Calculated properties

formula; symmetry; case; theory; remark; result
Si₀.₅Ge₀.₅(100)-(2×1) surface, each dimer atom capped by one Cl; -; "etch step (*Si)2GeCl2 + HCl(g) → (*Si)GeCl3 + *SiH (HCl breaking the Ge-Si back bond; once the site has reacted with 1 Cl2), at a site where one Ge atom starts bonded to Cl at 2.14, Cl at 2.24, Si at 2.37, Si at 2.46 Å, 1.22 nm² cell"; r2SCAN+rVV10; "includes the strain of a crowded layer; one random arrangement of the alloy"; "zero-point correction to the activation barrier (from the adsorbed state) -0.03 eV; zero-point correction to the transition-state energy (relative to the separated reactants) 0.00 eV; zero-point correction to the adsorption energy before reaction 0.03 eV; zero-point correction to the reaction energy (from the separated reactants to the product) 0.07 eV"
amorphous-phase ZrO₂; -; reaction Zr-O + H2O → Zr-OH + H-O of one molecule with one Zr-O bond, at one 1.99 Å bond picked for a low transition state, with the attacked Zr bonded to 6 O, and the leaving O to 2 Zr at an angle of 119° to the bond; r2SCAN on r2SCAN+rVV10 geometries; "barely checked against measurements; a learned potential made the glass; other bonds change too; probably about 0.2 eV too low, to judge by coupled cluster on molecules; the search is unsure in glasses with a metal; the attacked bond doesn't fully break"; "transition-state energy (relative to the free gas and the empty glass) -0.08 eV; activation barrier (from the molecule's lowest state beside the bond) 0.15 eV"
TiN; Fm-3m; Au migration by the interstitial mechanism; RPBE on r2SCAN geometries; not checked against measurements; "migration barrier (in all three dimensions) 1.53 eV; solution energy at the highest saddle (against bulk Au) 12.94 eV; energy of the true interstitial above the lowest form, where it takes a host atom's site 1.22 eV; migration barrier as a true interstitial, never resting on a host atom's site 0.31 eV"
initially bare CoSi2(111), ending in a Si-Co-Si trilayer, after adsorbing 24.6 F per nm²; -; removal of one surface atom as SiF4(g), 1.10 nm² cell; RPBE//r2SCAN+rVV10; "not checked against measurements; a rebuilt layer, which a real surface needn't reach; an upper bound; r2SCAN+rVV10's magnetism here may be an artefact"; removal energy (at the easiest site found, with any ligands taken from the surface) -2.02 eV
tantalum monocarbide; Fm-3m; V_C–B complex, B next to 6 Ta, including the vacancy's formation, B taken from B2H6 with release of H2, removed C referred to the pure element; RPBE on rescaled r2SCAN geometries; not checked against measurements; "solution energy (without zero-point energy) 0.08 eV; solution energy (with zero-point energy from r2SCAN) -0.22 eV"
β-Si3N4; P63/m; vacancy of N next to a vacancy of Si, on the N site with 3 Si neighbours at a mean 1.73 Å, net spin 3 μB at charge +2 and 2 μB at charge +1; DD-r2SCAN; "the same atoms are lower as another defect; the spin is unsure; such values missed their lab check"; "vertical emission energy if radiative (electron capture at charge +2) 5.07 eV; vertical photoionization energy (electron release from charge +1) 6.81 eV; vertical emission energy if radiative (hole capture at charge +1) 0.14 eV; vertical photoionization energy (hole release from charge +2) 1.88 eV"
hydroxylated α-cristobalite SiO₂(101) (single silanols, 4.9 OH/nm²); -; band of the C-H stretch of CH bonded to two C and Hf (5 modes per cell) at the reacting site after the step O-H* + HfCp(NMe2)3 → O-Hf(C5H5)(NMe2)2* + HNMe2, 1.6 nm² cell; r2SCAN+rVV10; "not checked against measurements; the product may have lower forms"; infrared intensity (per cell, field normal to the surface) 5.1 km/mol
reaction Al(iPr-amd)(C2H5)2* → Al(iPr-amd)(C2H5)* + C2H5* on Al/Ni-terminated NiAl(110); -; iPr-amd: N,N'-diisopropylacetamidinate; harmonic transition-state theory on optB88-vdW//rev-vdW-DF2; the same calculation in rev-vdW-DF2 missed its lab check on barriers; "log10 of the forward rate constant in s⁻¹ (200 °C) 2.0; log10 of the forward rate constant in s⁻¹ (300 °C) 3.6; log10 of the forward rate constant in s⁻¹ (400 °C) 4.7; log10 of the backward rate constant in s⁻¹ (300 °C, per site at unit coverages) 2.4; log10 of the reaction probability per collision from the gas (300 °C) -5.5"
orthorhombic tantalum(V) nitride; -; point defect As_Ta, on the 8f site with 6 N neighbours at a mean 2.09 Å; r2SCAN with HSE06 band edges; "a lower state may be missing; a charge may not be stable"; "transition level above valence band (+4/0) 0.68 eV; transition level below conduction band (+4/0) 1.59 eV; transition level above valence band (0/-2) 1.79 eV; transition level below conduction band (0/-2) 0.48 eV"
amorphous hydrogenated silicon carbide (a-SiC:H) containing 42 at.% hydrogen (Si₄₀C₄₄H₆₀ model); -; reaction Si-C + HF → Si-F + H-C of one molecule with one Si-C bond, at one 1.91 Å bond picked for a low product, with the attacked Si bonded to 1 H and 3 C, and the leaving C to 1 H and 3 Si at angles of 101°, 103° and 131° to the bond; r2SCAN+rVV10; "this method missed its lab check on reaction energies; the glass is a bond-switching model"; "free energy of reaction (each gas at 1 bar, 25 °C) -1.61 eV; free energy of reaction (each gas at 1 bar, 400 °C) -1.04 eV; free energy of reaction (each gas at 1 bar, 900 °C) -0.28 eV"
amorphous HfO₂ with a surface OH density of 6.7 nm⁻²; -; "N atom (in C8H25N4Sn; bonded to H, 2 C and Sn; donating an H bond to O) of reacted Sn(NMe2)4 (turned into C8H25N4Sn (with H from the slab, on Hf and O)), coverage 0.84 per nm²"; HSE06 ΔSCF on r2SCAN+rVV10 geometries; "not checked against measurements; one small patch, and a learned potential made the glass; other products may be lower"; core-level N 1s binding-energy shift (relative to N bonded to 2 C and Sn in gaseous Sn(NMe2)4) 1.09 eV
freestanding (112)-oriented tetragonal Hf₀.₅Zr₀.₅O₂ (P42/nmc) thin film with a thickness of 8 cation layers; -; indexed on a 3.6 × 3.6 × 5.2 Å cell, Hf and Zr in alternate planes, at +3% biaxial strain, bare; r2SCAN+rVV10; "not checked against measurements; it may have no barrier to the lower form; only metastable"; "mean cation Bader charge in cation layer 1 (counted from the surface, mean of both faces) 2.58 e; mean cation Bader charge in cation layer 2 (counted from the surface, mean of both faces) 2.63 e; mean cation Bader charge in cation layer 3 (counted from the surface, mean of both faces) 2.68 e; mean cation Bader charge in cation layer 4 (counted from the surface, mean of both faces) 2.68 e"
perovskite CaTiO3 with 5 Hf for Ti in 8 formula units; -; one quasi-random cell, stress-free, space group P1, pseudocubic axes a ≤ b ≤ c; PBEsol on r2SCAN+rVV10 geometries; not checked against measurements; "mean Born effective charge of Hf along a 6.04 e; mean Born effective charge of Hf along b 5.69 e; mean Born effective charge of Hf along c 5.78 e; mean Born effective charge of O along a -2.81 e; mean Born effective charge of O along b -2.72 e; mean Born effective charge of O along c -2.75 e"
the reaction Rh(CH3C(O)CHC(CH2)O)(acac)* → Rh(acac)* + CH3C(O)CHC(CH2)O* on Si-terminated MnP-type RhSi(011) (axes b < a < c); -; acac: acetylacetonate; r2SCAN+rVV10//rev-vdW-DF2; this method puts whole depositions too far uphill; reaction energy (each species adsorbed separately) -1.48 eV
amorphous InGaZnO₄ with a low mass density of 5.53 g cm⁻³; -; "O atom (bonded to 2 In and 1 Ga; 3.36 Å from the defect) at an O vacancy holding two H (charge 0; as two H on metals; the missing O was bonded to 1 In and 2 Ga; nearest metals Ga at 1.6 Å, In at 2.2 Å, Ga at 2.5 Å, Zn at 2.9 Å and Ga at 3.6 Å)"; r²SCAN; "not checked against measurements; a learned potential made the glass; with the core hole its sign may differ"; "initial-state O 1s binding-energy shift (relative to its element's mean in the defect-free film) 0.03 eV; initial-state O 1s binding-energy shift (relative to the same atom without the defect) -0.02 eV"
Al(CH₃)I₂ adsorbed on the Mo(111) surface; -; -; RPBE//rev-vdW-DF2; the same calculation in rev-vdW-DF2 missed its lab check on binding energies; "harmonic free energy of adsorption at 10 Pa (200 °C) -1.37 eV; harmonic free energy of adsorption at 10 Pa (300 °C) -1.08 eV; harmonic free energy of adsorption at 10 Pa (400 °C) -0.79 eV"